Calculated properties

## Ni3HgO4 (Pm-3n)
PBE results
ρ: 8.615 g cm⁻³
average nearest-neighbor distance: 2.013 angstrom
lattice parameter a: 5.538 angstrom
mean distance between the mercury site and the 8 closest atoms: 2.398 angstrom

## W2Zr2S5Se3 (P3m1, no. 156)
PBE+D3(BJ) results
ρ: 6.468 g cm⁻³
average nearest-neighbor distance: 2.526 angstrom
lattice parameter a: 3.384 angstrom
mean distance between the zirconium site and the 6 closest atoms: 2.534 angstrom

## Ti3Hf3C4Si2 (P3m1, no. 156)
PBEsol results
ρ: 8.321 g cm⁻³
average nearest-neighbor distance: 2.269 angstrom
lattice parameter a: 3.162 angstrom
lattice parameter c: 18.05 angstrom
average distance from the Hf site to its first coordination shell: 2.245 angstrom

## NbTi2Se6 (C2/m, no. 12)
PBE+D3(BJ) results
ρ: 5.936 g cm⁻³
average nearest-neighbor distance: 2.550 angstrom
lattice parameter a: 13.35 angstrom
lattice parameter b: 3.457 angstrom
lattice parameter c: 8.450 angstrom
cell angle beta (conventional cell): 108.1 deg

## KVO2S (P4mm, no. 99)
PBE results
ρ: 2.972 g cm⁻³
average nearest-neighbor distance: 2.096 angstrom
lattice parameter a: 3.662 angstrom
lattice parameter c: 6.420 angstrom
mean distance between the vanadium site and the 5 closest atoms: 1.922 angstrom

## KInH2Se2 (Pm, no. 6)
PBEsol results
ρ: 3.921 g cm⁻³
average nearest-neighbor distance: 2.003 angstrom
lattice parameter a: 3.905 angstrom
lattice parameter b: 5.433 angstrom
lattice parameter c: 6.552 angstrom
cell angle beta (conventional cell): 107.0 deg

## YLuAl6O12 (P1, no. 1)
PBE results
ρ: 4.567 g cm⁻³
average nearest-neighbor distance: 1.840 angstrom
lattice parameter a: 6.248 angstrom
lattice parameter b: 6.415 angstrom
lattice parameter c: 6.683 angstrom
mean distance between the lutetium site and the 6 closest atoms: 2.196 angstrom

## Zr3Ge3N8 (R3, no. 146)
PBE results
ρ: 5.199 g cm⁻³
average nearest-neighbor distance: 1.913 angstrom
lattice parameter a: 10.07 angstrom
lattice parameter c: 6.583 angstrom
mean distance between the zirconium site and the 4 closest atoms: 2.060 angstrom